Simulation summary

## Co<sub>2</sub>La (Fd-3m), Ni<sub>Co</sub> defect, sublattice concentration 1/16
SevenNet-l3i5 (machine-learned potential) results
energy of substitution: -0.35 eV

## Pd<sub>2</sub>Ti (I4/mmm), Pb<sub>Pd</sub> defect, sublattice concentration 1/18
r²SCAN+rVV10 results
energy of substitution: 0.46 eV

## KO<sub>3</sub>Ta (C2/c), Ba<sub>K</sub> defect, sublattice concentration 1/8
DFT-PBEsol results
energy of substitution: -1.13 eV

## NiO<sub>6</sub>Ta<sub>2</sub> (P4<sub>2</sub>/mnm), Co<sub>Ni</sub> defect, sublattice concentration 1/4
BEEF-vdW results
remark: doubtful: it includes the strain energy of another functional's geometry
energy of substitution: 0.52 eV

## AsCoS (Pmn2<sub>1</sub>), Cl<sub>S</sub> defect, sublattice concentration 1/8
r²SCAN+rVV10 results
remark: doubtful: it includes the strain energy of another functional's geometry
energy of substitution: 1.13 eV

## α-GeTe (R3m), Mg<sub>Ge</sub> defect, sublattice concentration 1/16
WC results
remark: doubtful: it includes the strain energy of another functional's geometry
energy of substitution: -1.34 eV

## BiS<sub>4</sub>Tl<sub>2</sub>Y (P2/m), Pb<sub>Bi</sub> defect, sublattice concentration 1/4
WC results
remark: doubtful: it includes the strain energy of another functional's geometry
energy of substitution: 0.42 eV

## MgPb<sub>2</sub>Se<sub>3</sub> (P-3m1), Te<sub>Se</sub> defect (next to 6 Pb), sublattice concentration 1/12
PET-OMAD-S (machine-learned potential) results
energy of substitution: 0.55 eV

## C<sub>4</sub>Hf<sub>8</sub>N (R-3m), Bi<sub>Hf</sub> defect (3-fold site), sublattice concentration 1/16
hybrid DFT (HSE06) results
energy of substitution: 4.49 eV

## Rb3MgH5 (I4/mcm), Na substituting for Rb (8-fold site), 1 in 12
DFT (LDA) results
remark: doubtful: it includes the strain energy of another functional's geometry
energy of substitution: 0.39 eV

## AgGe<sub>4</sub>Ni<sub>3</sub>Y<sub>2</sub> (C222), Zn<sub>Ge</sub> defect (site 2 of 3), sublattice concentration 1/12
vdW-DF-C09 results
remark: doubtful: it includes the strain energy of another functional's geometry
energy of substitution: 0.35 eV

## CGaNb<sub>2</sub> MAX phase (P6<sub>3</sub>/mmc), Mg<sub>Ga</sub> defect, sublattice concentration 1/8
r²SCAN+SOC results
energy of substitution: 1.01 eV

## Ti2C (I41/amd), Pb substituting for Ti, 1 in 16
PET-MAD-S 1.6 (machine-learned potential) results
energy of substitution: 3.17 eV

## CuPd<sub>2</sub>Y<sub>3</sub> (P-3m1), Ag<sub>Pd</sub> defect (site 3 of 3), sublattice concentration 1/12
hybrid DFT (HSE06) results
energy of substitution: 1.42 eV

## AsNbPTa (Pc), vanadium at the tantalum position (site 1 of 2), sublattice concentration 1/8
r²SCAN+rVV10 results
energy of substitution: 0.48 eV

## ZrNbCN (P3m1), Ta substituting for Zr (site 3 of 3), 1 in 12
DFT (r2SCAN) results
energy of substitution: 0.67 eV

## Fr<sub>3</sub>SeTe (P3), Sb<sub>Se</sub> defect, sublattice concentration 1/6
DFT (r2SCAN) results
energy of substitution: 1.77 eV

## AsGa<sub>4</sub>P<sub>3</sub> (Pm), S<sub>P</sub> defect (site 5 of 6), sublattice concentration 1/12
DFT-PBEsol results
energy of substitution: 0.44 eV

## AgCuAl2Te4 (I-4), Bi substituting for Te, 1 in 16
DFT (LDA) results
remark: doubtful: it includes the strain energy of another functional's geometry
energy of substitution: 1.55 eV

## BC<sub>4</sub>CuN<sub>4</sub> (P-43m), Cl<sub>N</sub> defect, sublattice concentration 1/16
SevenNet-0+D3(BJ) (machine-learned potential) results
energy of substitution: 1.85 eV

## Rh<sub>4</sub>Sc (C2/m), La<sub>Sc</sub> defect, sublattice concentration 1/6
hybrid DFT (HSE06) results
remark: doubtful: it includes the strain energy of another functional's geometry
energy of substitution: 1.73 eV

## Cr<sub>4</sub>GaW (F-43m), Mo<sub>Cr</sub> defect, sublattice concentration 1/16
MACE-MPA-0 (machine-learned potential) results
energy of substitution: 0.78 eV

## D03 Fe<sub>3</sub>Ga (Fm-3m), Mg<sub>Fe</sub> defect (next to 8 Fe), sublattice concentration 1/24
MACE-MPA-0 (machine-learned potential) results
energy of substitution: 0.87 eV

## SnTeS4 (Pmn21), In substituting for Te, 1 in 4
r²SCAN+D3(BJ)-ATM results
energy of substitution: -1.77 eV